| formula | symmetry | case | theory | remark | result |
|---|---|---|---|---|---|
| H3PO4-induced splitting of InCl2(H2O)-OIn(OH)2(H2O) (In2O3 model cluster) at its In–O bond under aqueous conditions | - | with 3 extra explicit water molecules and 1 M etchant, route where the new group first attaches to the metal | PBE0-D3(BJ)/SMD//B3LYP-D4 | this method missed its lab check; in ωB97M-V/SMD it lies below a neighboring minimum, so is no barrier from that side; includes the metal's uptake of water; the metal may hold too few waters; forms with a further bridge, which can be much lower, were left out | free energy of TS1 (In–O formation with H transfer) relative to the isolated reactants at 25 °C -59.0 kJ/mol |
| ordered Mg0.5Zn0.5Se | P-4m2, no. 115 | I_Se, ordered alloy | DD-RSH-CAM + a hydrogenic model with r2SCAN's band mass | this method missed its lab check | (+/0) defect level above the top of the valence band 3.71 eV; (+/0) defect level below the bottom of the conduction band 0.04 eV |
| (101) surface of α-cristobalite SiO2 with 4.9 Q³ silanols/nm² | - | band of the O-H stretch of hydrogen-bonded OH bonded to Si (one mode per cell) at the reacting site after the step O-HfCl3* + MeOH → O-HfCl2(OMe)* + HCl (earlier: HfCl4 binds at O-H and loses Cl as HCl), 1.6 nm² surface cell | r2SCAN+rVV10 | the product may have lower forms | average interatomic distance in the bonds that stretch 0.980 Å; longitudinal Cartesian force constant between the bonded atoms 40.7 eV/Å²; H-bond contact distance between H and O 1.80 Å |
| HCl adsorbed on silicon-terminated TaSi2(10-12) after deposition of 5.9 at./nm² of silicon | - | supercell area of 1.53 nm² | RPBE//rev-vdW-DF2 | the same calculation in rev-vdW-DF2 missed its lab check on clean surfaces; the search may have missed a lower arrangement of the layer | chemisorption or physisorption energy (negative if bound) 0.05 eV; coverage-induced change in adsorption energy from the clean surface (positive if weaker) 0.04 eV |
| adsorbed Fe cluster of size n = 5 on Cu(111) | - | no reaction with the surface | RPBE | the same calculation in r2SCAN+rVV10 missed its lab check | energy difference between heaped or upright and flat-lying structures (former minus latter) -0.27 eV |
| vacant As site near the boundary between Al2O3 and In0.5Ga0.5As(110) | - | IF 1, upper (110) In0.5Ga0.5As face against Al2O3, depth 7.1 Å in In0.5Ga0.5As, NN: 2 Ga, 2 In | hybrid DFT (HSE06) | one site in one model; a metastable level; this method missed its lab check | (0/-1) charge transition level above the VBM of In0.5Ga0.5As 0.45 eV; E_CBM(In0.5Ga0.5As) − ε(0/-1) 0.07 eV; (0/-1) charge transition level above the a-Al2O3 VBM 4.48 eV; depth of the (0/-1) defect level below the conduction band edge of amorphous Al2O3 0.95 eV |
| Ge-substituted GaSb (F-43m, 1.56% Ge occupancy on the Sb site, 2.7×10²⁰ cm⁻³) | - | periodic doping, neutral charge state, lattice vectors held at pristine r2SCAN+rVV10 values, SOC off | LAK on r2SCAN geometries | the same calculation in HSE06 missed its lab check | absorption-edge blueshift of the pristine host in the rigid-band approximation (RBA) at equivalent hole doping 0.319 eV; Drude effective mass for an equal density of holes in the rigid bands of the undoped host 0.310 mₑ; unscreened free-carrier plasma energy from rigid emptying of the undoped host's valence bands to the same hole concentration 1.10 eV |
| Mg_4/H:Si(100)-(2×1), each dimer atom singly H-capped | - | no reaction with the surface | rev-vdW-DF2 | the same calculation in r2SCAN+rVV10 missed its lab check; rests on an intact structure that is metastable against reacting with the surface | energy difference between heaped or upright and flat-lying structures (former minus latter) 0.17 eV |
| amorphous In-Ga-Zn oxide (In:Ga:Zn = 3:2:1) | - | Ga atom (bonded to 4 O; 3.48 Å from the defect) at an O vacancy holding one H (charge -1; as H on metal; the missing O was bonded to 1 In, 2 Ga and 1 Zn; nearest metals Ga at 1.8 Å, Ga at 2.2 Å, In at 2.5 Å, Ga at 3.0 Å and Zn at 3.2 Å) | LAK on r2SCAN geometries | such values missed their lab check; a learned potential made the glass; it may ionize in a larger cell; metals trap two of the electrons, and in HSE06 such forms are almost never as stable as charge +1; includes a lasting rearrangement of the glass | ⁷¹Ga QCC (C_Q) -11.7 MHz |
| amorphous In-Ga oxide (In:Ga = 1:1) | - | In atom (bonded to 6 O; 2.66 Å from the defect) at an O vacancy (charge +2; the missing O was bonded to 3 In; nearest metals In at 2.7 Å, In at 2.7 Å, Ga at 2.8 Å, In at 2.9 Å and In at 3.2 Å) | LAK on r2SCAN geometries | such values missed their lab check, which had only other elements; a learned potential made the glass | C_Q (e²qQ/h) of ¹¹⁵In -382 MHz |
| MoSSe homobilayer with atomic sequence S-Mo-Se-Se-Mo-S from the bottom, on the sliding pathway from AbA BcB to AbA CaC | - | biaxial strain ε = -4%, site order: bottom to top, uppercase = anion | r2SCAN+rVV10 | not checked against measurements | lateral sliding barrier divided by the in-plane cell area 1.294 meV/Å²; maximum lateral force per unit area during interlayer sliding 363 MPa; second-order 2D elastic constant C11 of a single sheet 176.9 N/m; second-order 2D elastic constant C12 of a single sheet 38.7 N/m |
| Zr-substituted GaAs (F-43m, 3.12% Zr occupancy on the Ga site, 6.9×10²⁰ cm⁻³) | - | without spin-orbit coupling, periodic arrangement of neutral dopant atoms, undoped bulk r2SCAN cell dimensions | TASK on r2SCAN geometries | not checked against measurements | conduction band energy at the L point with respect to the CBM in the pristine host 0.337 eV; L-valley energy shift with respect to the CB edge due to doping -0.003 eV |
| amorphous In-Ga-Zn oxide (In:Ga:Zn = 5:1:6) | - | Zn atom (neighbours O at 1.97, 2.01 and 2.01 Å; H at 1.66 Å; nearest metal Zn at 2.85 Å; 1.66 Å from the defect) at an O vacancy holding two H (charge 0; as two H on metals; the missing O was bonded to 4 Zn; nearest metals Zn at 1.9 Å, Zn at 1.9 Å, Zn at 1.9 Å, Zn at 2.2 Å and Ga at 3.5 Å) | LAK on r2SCAN geometries | such values missed their lab check; a learned potential made the glass | ⁶⁷Zn NQCC (C_Q) 33.9 MHz; electric field gradient asymmetry parameter 0.31 |
| outward nitrogen transport at the (111)-oriented platinum surface | - | initial state: most stable site 2.15–4.3 Å deep, final state: most stable subsurface site down to 2.15 Å, moving atom: the most weakly adsorbed of 5 N per cell (10.6 nm⁻²), others remain adsorbed | rev-vdW-DF2 + harmonic transition-state theory | not checked against measurements | decimal logarithm of the rate constant k in reciprocal seconds at 200 °C -5.2; decimal logarithm of the rate constant k in reciprocal seconds at 300 °C -2.0; decimal logarithm of the rate constant k in reciprocal seconds at 400 °C 0.3 |
| gas-phase dissociative ionization e⁻ + PdH(hfac) → Pd(hfac)⁺ + H + 2 e⁻ | - | hfac: hexafluoroacetylacetonato | ωB97M-V//ωB97X-D3(BJ) | not checked against measurements | thermochemical onset at 0 K 10.97 eV |
| amorphous indium-gallium oxide (2:1 In:Ga) | - | O atom (bonded to 2 In and 1 Ga at 1.94 to 2.15 Å), quenched structure 7, no defects | LAK on r2SCAN geometries | such values missed their lab check; a learned potential made the glass | ¹⁷O quadrupolar coupling constant C_Q -2.84 MHz |